According to r2SCAN, NiFeYSi2 [I-4m2, #119] has a modulus of the nickel nuclear quadrupole coupling e²Qq/h of 1.17 MHz, a highest Ni NQR frequency of 0.623 MHz, a Si-site Vzz of 2.54 ×10²¹ V/m² and an electric field gradient asymmetry η at the silicon nucleus of 0.72.
According to r2SCAN, RbBe2PH2 [Cmcm] has a modulus of the beryllium nuclear quadrupole coupling e²Qq/h of 0.336 MHz, a highest Be NQR frequency of 0.174 MHz, a P-site Vzz of 0.43 ×10²¹ V/m², an electric field gradient asymmetry η at the phosphorus nucleus of 0.91, a H-site Vzz of -0.67 ×10²¹ V/m² and an electric field gradient asymmetry η at the hydrogen nucleus of 0.43.
At the r2SCAN+rVV10 level, emplectite (CuBiS2) shows a modulus of the copper nuclear quadrupole coupling e²Qq/h of 1.21 MHz and a highest Cu NQR frequency of 0.618 MHz.
According to r2SCAN+U+rVV10, Li2MnGeBr6 [R3] has a modulus of the germanium nuclear quadrupole coupling e²Qq/h of 1.24 MHz and a highest Ge NQR frequency of 0.206 MHz.
At the r2SCAN level, La4ZnGa3 [I4/mmm] shows a modulus of the zinc nuclear quadrupole coupling e²Qq/h of 0.480 MHz and a highest Zn NQR frequency of 0.144 MHz.
According to r2SCAN+rVV10, Rb2CoSe2 [Ibam] has a modulus of the cobalt nuclear quadrupole coupling e²Qq/h of 16.0 MHz, a highest Co NQR frequency of 3.15 MHz, a Se-site Vzz of -9.08 ×10²¹ V/m² and an electric field gradient asymmetry η at the selenium nucleus of 0.05.
According to r2SCAN, Pd13Mg4La6 [Im-3m, #229] has a modulus of the magnesium nuclear quadrupole coupling e²Qq/h of 11.1 MHz and a highest Mg NQR frequency of 3.33 MHz.
At the r2SCAN level, GaNd4SbS9 [Aea2, #41] shows a modulus of the antimony nuclear quadrupole coupling e²Qq/h of 343 MHz and a highest Sb NQR frequency of 95.6 MHz.
At the r2SCAN+U level, CaCu(AsO4)(OH) (calcium copper arsenate hydroxide) [P2_12_12_1, #19] shows a modulus of the copper nuclear quadrupole coupling e²Qq/h of 81.8 MHz, a highest Cu NQR frequency of 46.5 MHz, a H-site Vzz of 3.21 ×10²¹ V/m², an electric field gradient asymmetry η at the hydrogen nucleus of 0.04, a modulus of the hydrogen nuclear quadrupole coupling e²Qq/h of 0.222 MHz and a highest H NQR frequency of 0.168 MHz.
At the r2SCAN level, AcYGeO5 [C2/c, #15] shows a modulus of the germanium nuclear quadrupole coupling e²Qq/h of 14.3 MHz and a highest Ge NQR frequency of 2.37 MHz.
According to r2SCAN, CaNbPd6 [P4/mmm] has a modulus of the niobium nuclear quadrupole coupling e²Qq/h of 10.1 MHz and a highest Nb NQR frequency of 1.68 MHz.
According to r2SCAN, Al4Cu4Ba3 [I-43m, #217] has a modulus of the copper nuclear quadrupole coupling e²Qq/h of 14.2 MHz, a highest Cu NQR frequency of 7.09 MHz and an Al-site Vzz of 0.00 ×10²¹ V/m².
According to r2SCAN+U, Ba3NiSb2O9 [P63/mmc] has a modulus of the antimony nuclear quadrupole coupling e²Qq/h of 18.2 MHz and a highest Sb NQR frequency of 5.44 MHz.
At the r2SCAN level, NiZrMg14 [P-6m2, #187] shows a modulus of the nickel nuclear quadrupole coupling e²Qq/h of 2.96 MHz and a highest Ni NQR frequency of 1.48 MHz.
At the r2SCAN+U level, Co2ZnF6 [P-31m, #162] shows a modulus of the cobalt nuclear quadrupole coupling e²Qq/h of 99.4 MHz, a highest Co NQR frequency of 21.3 MHz, a F-site Vzz of -8.19 ×10²¹ V/m² and an electric field gradient asymmetry η at the fluorine nucleus of 0.74.
According to r2SCAN+rVV10, Y6Ge2SbSe3 [C2/m] has a modulus of the antimony nuclear quadrupole coupling e²Qq/h of 27.4 MHz and a highest Sb NQR frequency of 8.08 MHz.